First-principles data

| Formula | Space group | Case | Method | Result |
|---|---|---|---|---|
| D88 Zr₅Si₃ | - | silicon-site platinum, 1 out of 12 | GGA-PBEsol | density of states within about 0.4 eV of the Fermi level 0.633 states/eV per atom |
| CaCo₆As₄ | P6̄m2 | cobalt-site palladium (11-fold site), 1 out of 18 | r2SCAN+rVV10 | density of states within about 0.4 eV of the Fermi level 0.652 states/eV per atom |
| Cu₆InGa | P6̄m2 | neutral indium-on-copper antisite (site 2 of 2), supercell size: 24 atoms | r2SCAN+SOC | density of states within about 0.4 eV of the Fermi level 0.287 states/eV per atom |
| HfAuZn₄ | P6/mmm | neutral gold vacancy, supercell size: 36 atoms | HSE06 hybrid DFT | density of states within about 0.4 eV of the Fermi level 0.306 states/eV per atom |
| Pt₃Ni | Pmmm | nickel-site cobalt, 1 out of 8 | BEEF-vdW | density of states within about 0.4 eV of the Fermi level 1.429 states/eV per atom; spin polarisation near the Fermi level -25.85 %; net spin moment of the cell 14.15 μB; largest spin moment on one atom 1.987 μB |
| Mg₂AuAg | P4/mmm | - | HSE12s | density of states within about 0.4 eV of the Fermi level 0.248 states/eV per atom |
| PtZn₃ | Pm3̄m | neutral platinum vacancy, supercell size: 32 atoms | r2SCAN+D3(BJ) | density of states within about 0.4 eV of the Fermi level 0.290 states/eV per atom |
| LaRhSi₂ | C2/c | lanthanum-site barium, 1 out of 8 | GGA-PBEsol | density of states within about 0.4 eV of the Fermi level 0.558 states/eV per atom |
| Pt₁₁Al₅ | P2/m | neutral platinum vacancy (site 1 of 7), supercell size: 32 atoms | r2SCAN meta-GGA | density of states within about 0.4 eV of the Fermi level 0.342 states/eV per atom |
| InAu₂Bi | Pm | - | r2SCAN+rVV10 | density of states within about 0.4 eV of the Fermi level 0.354 states/eV per atom |
| Ni₆GeTe₂ | I4mm | - | GGA-PBEsol | density of states within about 0.4 eV of the Fermi level 0.675 states/eV per atom |
| MgAlB₄ | P6/mmm | magnesium-site tin, 1 out of 4 | WC | density of states within about 0.4 eV of the Fermi level 0.110 states/eV per atom |
| Au3Sn | Cmcm | - | GGA-PBEsol | density of states within about 0.4 eV of the Fermi level 0.397 states/eV per atom |
| Ru₆TaMo₅Ni₄ | Fmm2 | - | GGA-PBEsol | density of states within about 0.4 eV of the Fermi level 0.862 states/eV per atom; energy of mixing from Ru3Mo3Ni2 and Ru3Ta3Ni2 in the P4mm structure -5.436 meV/atom |
| ZrTi₂Fe₃ | P4/mmm | - | HSE06 hybrid DFT | density of states within about 0.4 eV of the Fermi level 0.167 states/eV per atom |
| Ba2SrAg | R3m | neutral Ba vacancy (3-fold site), 28-atom cell | GGA-PBEsol | density of states within about 0.4 eV of the Fermi level 1.200 states/eV per atom |
| Ti₃AlC | Cmcm | carbon-site silicon, 1 out of 6 | r2SCAN meta-GGA | density of states within about 0.4 eV of the Fermi level 0.627 states/eV per atom |
| Nb₃Mo₁₃ | Amm2 | neutral carbon in an interstitial position, supercell size: 32 atoms | r2SCAN+SOC | density of states within about 0.4 eV of the Fermi level 0.547 states/eV per atom |
| Al5BN3As3 | P3m1 | Se substituting for As (site 3 of 3), 1 in 12 | mBEEF | density of states within about 0.4 eV of the Fermi level 0.093 states/eV per atom |
| Ti₂Ta₅ | I4/mmm | - | r2SCAN meta-GGA | density of states within about 0.4 eV of the Fermi level 1.498 states/eV per atom |
| Rh₂CuGe | Fm3̄m | neutral germanium vacancy, supercell size: 32 atoms | OFR2 | density of states within about 0.4 eV of the Fermi level 0.818 states/eV per atom |
| Ba₂Au₃Sn₄Ge | P4̄m2 | neutral gold vacancy (5-fold site), supercell size: 30 atoms | GGA-PBEsol | density of states within about 0.4 eV of the Fermi level 0.404 states/eV per atom |
| Y₂FeC₂ | C2/m | - | HSE06 hybrid DFT | density of states within about 0.4 eV of the Fermi level 0.294 states/eV per atom; spin polarisation near the Fermi level -23.09 %; largest spin moment on one atom 2.334 μB |
| L21 Co₂FeAl | - | aluminum-site tungsten, 1 out of 8 | DFT-LDA | density of states within about 0.4 eV of the Fermi level 0.815 states/eV per atom; spin polarisation near the Fermi level -43.60 %; net spin moment of the cell 39.04 μB; largest spin moment on one atom 2.677 μB |